{"compound": "HfSi3C4", "space_group": "Pm", "system": "external pressure of 3 GPa", "method": "PBEsol", "electronic DOS in a window of about ±0.2 eV centered on the Fermi energy [states/eV per atom]": 0.231}
{"compound": "ZrMoSi", "space_group": "P-62m", "method": "PBE", "electronic DOS in a window of about ±0.2 eV centered on the Fermi energy [states/eV per atom]": 1.064}
{"compound": "NbSnS4", "space_group": "P-3m1", "system": "with the lattice vectors of TiSnS4", "method": "PBE+D3(BJ)", "electronic DOS in a window of about ±0.2 eV centered on the Fermi energy [states/eV per atom]": 0.385}
{"compound": "PdNi2", "space_group": "Immm", "method": "WC", "electronic DOS in a window of about ±0.2 eV centered on the Fermi energy [states/eV per atom]": 1.595, "average Fermi velocity [10⁵ m/s]": 2.508, "spin polarisation of the electronic states near the Fermi level [%]": -80.34, "maximum site-projected spin moment [μB]": 0.733}
{"compound": "Fe2Co3Pd3", "space_group": "R-3m", "method": "PBEsol", "electronic DOS in a window of about ±0.2 eV centered on the Fermi energy [states/eV per atom]": 1.006, "spin polarisation of the electronic states near the Fermi level [%]": -71.47, "maximum site-projected spin moment [μB]": 2.870}
{"compound": "Nb2FeNiS2", "space_group": "Pm", "method": "r2SCAN", "remark": "doubtful", "electronic DOS in a window of about ±0.2 eV centered on the Fermi energy [states/eV per atom]": 0.138}
{"compound": "Nb2CAs MAX phase", "space_group": "P63/mmc", "method": "WC", "electronic DOS in a window of about ±0.2 eV centered on the Fermi energy [states/eV per atom]": 0.354}
{"compound": "TaWMoP3", "space_group": "P-6", "method": "r2SCAN", "electronic DOS in a window of about ±0.2 eV centered on the Fermi energy [states/eV per atom]": 0.301}
{"compound": "Sn2Te2SeS", "space_group": "Pm", "method": "PBE", "electronic DOS in a window of about ±0.2 eV centered on the Fermi energy [states/eV per atom]": 0.364}
{"compound": "Pd2InSb", "space_group": "P4/mmm", "method": "PBE", "remark": "doubtful", "electronic DOS in a window of about ±0.2 eV centered on the Fermi energy [states/eV per atom]": 0.442}
{"compound": "PtNi3", "space_group": "Pmmm", "method": "LDA", "electronic DOS in a window of about ±0.2 eV centered on the Fermi energy [states/eV per atom]": 1.680, "average Fermi velocity [10⁵ m/s]": 2.185, "spin polarisation of the electronic states near the Fermi level [%]": -72.14, "maximum site-projected spin moment [μB]": 0.725}
{"compound": "Ga2STe2", "system": "sheet", "method": "PBE+D3", "electronic DOS in a window of about ±0.2 eV centered on the Fermi energy [states/eV per atom]": 0.373}